1. ZrTaTe4 (P-3m1): rev-vdW-DF2 DOS within ~0.4 eV of E_F 0.507 states/eV per atom
2. PdNb₂O₃S₃ (Cm, no. 8), neutral Oᵢ, 27-atom simulation cell: TPSS DOS within ~0.4 eV of E_F 0.120 states/eV per atom
3. ordered Ta₀.₅Nb₀.₅P (Cm, no. 8), Si_P (site 7 of 8), 6.25% Si-doped: optB88-vdW DOS within ~0.4 eV of E_F 0.280 states/eV per atom
4. Ag10Cu2Sn3Sb (Pm), neutral Ag vacancy (site 7 of 10), 32-atom cell: GGA-PBEsol DOS within ~0.4 eV of E_F 0.287 states/eV per atom
5. Ca2P (R-3m), under -1% of biaxial strain in the (0001) plane: PBE+D3(BJ) DOS within ~0.4 eV of E_F 0.519 states/eV per atom
6. ordered Hf₀.₅Ti₀.₅Se₂, Cl_Se (next to 2 Hf and 1 Ti) in a sheet, 4.17% Cl-doped: GGA-PBE (remark: doubtful) DOS within ~0.4 eV of E_F 0.221 states/eV per atom
7. alpha-ThSi2-type LaSi2 (I41/amd), Sr substituting for La, 1 in 10: r2SCAN meta-GGA DOS within ~0.4 eV of E_F 0.411 states/eV per atom
8. CoAl₂ (P3̄m1, no. 164): DFT-LDA DOS within ~0.4 eV of E_F 0.694 states/eV per atom, largest atomic spin magnetic moment 0.002 Bohr magnetons
9. TiSnS₂Te₂ (P3m1, no. 156), Cl_S (next to 3 Sn), 1 out of 8: r²SCAN+D3(BJ) DOS within ~0.4 eV of E_F 0.447 states/eV per atom
10. B20 RhGe (P2₁3, no. 198), neutral Ge_Rh, 32-atom simulation cell: GGA-PBEsol DOS within ~0.4 eV of E_F 0.398 states/eV per atom
11. TiTa2Al9 (C2/m): DFT-LDA DOS within ~0.4 eV of E_F 0.263 states/eV per atom
12. Ni₆MnSe₈ (Fm3̄m, no. 225), neutral V_Se (5-fold site), 30-atom simulation cell: GGA-PBE DOS within ~0.4 eV of E_F 0.763 states/eV per atom, spin polarization ratio near the Fermi energy 5.65 %, largest atomic spin magnetic moment 2.829 Bohr magnetons
13. ordered YNi₄Ga₀.₅Al₀.₅ (Cmmm, no. 65), neutral Cᵢ, 36-atom simulation cell: GGA-PBE DOS within ~0.4 eV of E_F 0.645 states/eV per atom
14. Ti (P6/mmm, no. 191), Sc_Ti (11-fold site), 5.56% Sc-doped: TPSS DOS within ~0.4 eV of E_F 1.141 states/eV per atom
15. NbWSSe₃ (P3m1, no. 156): GFN1-xTB (tight binding) DOS within ~0.4 eV of E_F 0.549 states/eV per atom
16. ordered NiGe₀.₂₅Si₀.₇₅ (R3, no. 146), Pd_Ni (next to 1 Ge, 6 Ni and 6 Si), 6.25% Pd-doped: rSCAN DOS within ~0.4 eV of E_F 0.363 states/eV per atom
17. TaWMoS₆ (P3m1, no. 156), N_S (site 4 of 6), 1 out of 24: r²SCAN+D3(BJ) DOS within ~0.4 eV of E_F 0.258 states/eV per atom
18. rock-salt NiO, neutral V_O, 32-atom simulation cell: GGA-PBEsol (remark: doubtful) DOS within ~0.4 eV of E_F 1.050 states/eV per atom
19. NbGe2 (P3212), neutral Nb-on-Ge antisite, 27-atom cell: GGA-PBEsol DOS within ~0.4 eV of E_F 0.390 states/eV per atom
20. ZrSnS₃Te (P3m1, no. 156), Bi_Sn (next to 6 S), 1 out of 6: DFT-LDA DOS within ~0.4 eV of E_F 0.268 states/eV per atom
21. SrSnP (P4/nmm, no. 129), neutral V_Sr, 24-atom simulation cell: SCAN (remark: doubtful: the average over energy may be far from the value at the Fermi level itself, and can even change the other way) DOS within ~0.4 eV of E_F 0.295 states/eV per atom
22. TiTaNbC₃ (Imm2, no. 44), neutral V_C (site 2 of 3), 30-atom simulation cell: r2SCAN meta-GGA DOS within ~0.4 eV of E_F 0.292 states/eV per atom
23. RbWN₂F (P4/mmm, no. 123): GGA-PBEsol DOS within ~0.4 eV of E_F 0.330 states/eV per atom, arithmetic mean of the Voigt and Reuss shear moduli 107.2 GPa, Young's modulus (Voigt–Reuss–Hill average) 264.4 GPa, elastic stiffness constant C11 495.0 GPa, elastic stiffness constant C12 85.27 GPa, elastic stiffness constant C13 57.26 GPa
24. MnFe₆Co (Amm2, no. 38), neutral Co_Fe (site 4 of 4), 32-atom simulation cell: GGA-PBEsol DOS within ~0.4 eV of E_F 1.045 states/eV per atom, spin polarization ratio near the Fermi energy 27.41 %, M_tot per cell 64.91 Bohr magnetons, largest atomic spin magnetic moment 2.332 Bohr magnetons